Within r2SCAN meta-GGA, an O atom (bonded to 2 In and 2 Ga; 3.94 Å from the defect) at an O vacancy holding one H (charge -1; as H on metal; the missing O was bonded to 1 In and 2 Zn; nearest metals Zn at 1.2 Å, In at 1.9 Å, Zn at 2.1 Å, Ga at 3.1 Å and Zn at 3.7 Å) in a-InGaZnO$_4$ (low density, 5.53 g/cc) (remark: such values missed their lab check; a learned potential made the glass; metals trap two of the electrons, and in HSE06 such forms are almost never as stable as charge +1; includes a lasting rearrangement of the glass) is found to have a ¹⁷O quadrupole coupling constant (C_Q) of -2.43 MHz and an electric-field-gradient (EFG) asymmetry η of 0.81.
Within HSE06 on r2SCAN geometries, an O atom (bonded to 2 Ga and 1 Zn; 2.70 Å from the defect) at an O vacancy holding one H (charge -1; as H on metal; the missing O was bonded to 2 Ga and 1 Zn; nearest metals Ga at 1.3 Å, Ga at 2.0 Å, Zn at 2.1 Å, Ga at 3.1 Å and Ga at 3.3 Å) in gallium zinc oxide (amorphous, 2 Ga per 1 Zn) (remark: such values missed their lab check; a learned potential made the glass; metals trap two of the electrons, and in HSE06 such forms are almost never as stable as charge +1) is found to have a ¹⁷O quadrupole coupling constant (C_Q) of 5.18 MHz.
Within HSE06 on r2SCAN geometries, an O atom (bonded to 4 In at 2.15 to 2.32 Å) in amorphous multicomponent oxide with In, Ga and Zn cations in a mole ratio of 10:1:1 (melt-quench model no. 2, without defects) (remark: such values missed their lab check; a learned potential made the glass) is found to have a ¹⁷O quadrupole coupling constant (C_Q) of 1.88 MHz.
Within LAK on r2SCAN geometries, an O atom (bonded to 2 In and 1 Ga; 2.80 Å from the defect) at interstitial H (charge +1; as a hydroxyl; nearest metals Zn at 2.3 Å, In at 2.5 Å, Zn at 2.6 Å, In at 2.7 Å and Zn at 3.2 Å) in amorphous multicomponent oxide with In, Ga and Zn cations in a mole ratio of 1:1:2 (remark: such values missed their lab check; a learned potential made the glass) is found to have a ¹⁷O quadrupole coupling constant (C_Q) of 4.98 MHz.